## non-crystalline In–Ga–Zn oxide with [In]:[Ga]:[Zn] = 4:1:1, In atom (bonded to 5 O and 1 H; to 6 O without the defect; 2.00 Å from the defect) at an O vacancy holding two H (charge 0; as two H on metals; the missing O was bonded to 3 In and 1 Zn; nearest metals In at 2.1 Å, In at 2.1 Å, In at 2.1 Å, In at 3.3 Å and In at 3.8 Å)
r2SCAN meta-GGA results
remark: such values missed their lab check, which had only other elements; a learned potential made the glass; includes a lasting rearrangement of the glass
¹¹⁵In NMR quadrupolar coupling parameter C_Q: -116 MHz
quadrupolar asymmetry parameter ηQ: 0.62

## reduced-density amorphous InGaZnO4 (ρ = 5.53 g cm⁻³), In atom (bonded to 4 O; 3.39 Å from the defect) at an O vacancy (charge 0; the missing O was bonded to 1 In, 1 Ga and 1 Zn; nearest metals Zn at 2.2 Å, In at 2.2 Å, Ga at 2.6 Å, Zn at 3.2 Å and Zn at 3.3 Å)
r2SCAN meta-GGA results
remark: such values missed their lab check, which had only other elements; a learned potential made the glass; it may ionize in a larger cell; the sign means little, as η is near 1
¹¹⁵In NMR quadrupolar coupling parameter C_Q: 283 MHz
quadrupolar asymmetry parameter ηQ: 1

## non-crystalline In–Ga–Zn oxide with [In]:[Ga]:[Zn] = 2:1:1, In atom (bonded to 5 O; 3.98 Å from the defect) at an O vacancy holding one H (charge +1; as H on metal; the missing O was bonded to 3 In and 1 Zn; nearest metals Zn at 1.9 Å, In at 2.1 Å, In at 2.5 Å, In at 2.6 Å and Zn at 3.5 Å)
HSE06 on r2SCAN geometries results
remark: such values missed their lab check, which had only other elements; a learned potential made the glass
¹¹⁵In NMR quadrupolar coupling parameter C_Q: -176 MHz

## a-InGaO (In:Ga = 1:1), In atom (bonded to 4 O; 3.15 Å from the defect) at interstitial H (charge +1; as a hydroxyl; nearest metals Ga at 2.4 Å, Ga at 2.5 Å, In at 2.5 Å, In at 2.6 Å and Ga at 3.1 Å)
r2SCAN meta-GGA results
remark: such values missed their lab check, which had only other elements; a learned potential made the glass
¹¹⁵In NMR quadrupolar coupling parameter C_Q: 248 MHz
quadrupolar asymmetry parameter ηQ: 0.45

## non-crystalline In–Ga–Zn oxide with [In]:[Ga]:[Zn] = 4:2:3, In atom (neighbours O at 2.08, 2.18, 2.27, 2.30, 2.50 and 2.60 Å; H at 1.84 Å; nearest metal Ga at 3.06 Å; 1.84 Å from the defect) at an O vacancy holding one H (charge -1; as H on metal; the missing O was bonded to 2 In and 1 Ga; nearest metals In at 1.9 Å, In at 2.1 Å, Ga at 2.9 Å, In at 3.1 Å and Ga at 3.2 Å)
LAK on r2SCAN geometries results
remark: such values missed their lab check, which had only other elements; a learned potential made the glass; it may ionize in a larger cell; metals trap two of the electrons, and in HSE06 such forms are almost never as stable as charge +1; includes a lasting rearrangement of the glass
¹¹⁵In NMR quadrupolar coupling parameter C_Q: -222 MHz
quadrupolar asymmetry parameter ηQ: 0.56

## non-crystalline In–Ga–Zn oxide with [In]:[Ga]:[Zn] = 1:3:2, In atom (bonded to 6 O; 3.85 Å from the defect) at an O vacancy holding two H (charge 0; as two H on metals; the missing O was bonded to 1 Ga and 3 Zn; nearest metals Ga at 1.8 Å, Zn at 2.0 Å, Zn at 2.2 Å, Zn at 2.2 Å and Ga at 3.0 Å)
HSE06 on r2SCAN geometries results
remark: such values missed their lab check, which had only other elements; a learned potential made the glass; the sign means little, as η is near 1
¹¹⁵In NMR quadrupolar coupling parameter C_Q: -298 MHz

## non-crystalline In–Ga–Zn oxide with [In]:[Ga]:[Zn] = 3:1:2, In atom (bonded to 5 O at 2.04 to 2.23 Å), defect-free, quenched sample 3
LAK on r2SCAN geometries results
remark: such values missed their lab check, which had only other elements; a learned potential made the glass
¹¹⁵In NMR quadrupolar coupling parameter C_Q: 371 MHz

## amorphous form of In2O3, In atom (bonded to 6 O at 2.11 to 2.30 Å), defect-free, quenched sample 3
r2SCAN with semicore states results
remark: such values missed their lab check, which had only other elements; a learned potential made the glass; the sign means little, as η is near 1
¹¹⁵In NMR quadrupolar coupling parameter C_Q: -167 MHz

## amorphous In-Ga oxide (In:Ga = 2:1), In atom (bonded to 4 O at 2.04 to 2.16 Å), defect-free, quenched sample 2
HSE06 on r2SCAN geometries results
remark: such values missed their lab check, which had only other elements; a learned potential made the glass
¹¹⁵In NMR quadrupolar coupling parameter C_Q: 282 MHz

## non-crystalline In–Ga–Zn oxide with [In]:[Ga]:[Zn] = 1:3:6, In atom (bonded to 6 O; to 5 O without the defect; 3.95 Å from the defect) at an O vacancy holding one H (charge -1; as H on metal; the missing O was bonded to 1 In and 2 Zn; nearest metals Zn at 1.8 Å, In at 2.1 Å, Zn at 2.8 Å, Zn at 2.8 Å and Zn at 3.0 Å)
HSE06 on r2SCAN geometries results
remark: such values missed their lab check, which had only other elements; a learned potential made the glass; it may ionize in a larger cell; metals trap two of the electrons, and in HSE06 such forms are almost never as stable as charge +1
¹¹⁵In NMR quadrupolar coupling parameter C_Q: 274 MHz

## non-crystalline In–Ga–Zn oxide with [In]:[Ga]:[Zn] = 1:1:4, In atom (bonded to 5 O; 3.93 Å from the defect) at an O vacancy holding one H (charge -1; as H on metal; the missing O was bonded to 1 In and 3 Zn; nearest metals Ga at 1.5 Å, In at 1.8 Å, Zn at 2.5 Å, Zn at 2.6 Å and Zn at 3.3 Å)
r2SCAN meta-GGA results
remark: such values missed their lab check, which had only other elements; a learned potential made the glass; metals trap two of the electrons, and in HSE06 such forms are almost never as stable as charge +1
¹¹⁵In NMR quadrupolar coupling parameter C_Q: -178 MHz
quadrupolar asymmetry parameter ηQ: 0.04

## a-InGaO (In:Ga = 1:2), In atom (bonded to 6 O at 2.08 to 2.36 Å), defect-free, quenched sample 1
HSE06 on r2SCAN geometries results
remark: such values missed their lab check, which had only other elements; a learned potential made the glass; the sign means little, as η is near 1
¹¹⁵In NMR quadrupolar coupling parameter C_Q: -234 MHz

## amorphous In-Ga-Zn oxide (In:Ga:Zn = 10:1:1), In atom (bonded to 5 O and 1 H; to 6 O without the defect; 2.14 Å from the defect) at an O vacancy holding one H (charge -1; as H on metal; the missing O was bonded to 4 In; nearest metals In at 2.2 Å, In at 2.2 Å, In at 2.2 Å, In at 2.3 Å and In at 3.6 Å)
r2SCAN meta-GGA results
remark: such values missed their lab check, which had only other elements; a learned potential made the glass; it may ionize in a larger cell; metals trap two of the electrons, and in HSE06 such forms are almost never as stable as charge +1
¹¹⁵In NMR quadrupolar coupling parameter C_Q: 229 MHz
quadrupolar asymmetry parameter ηQ: 0.82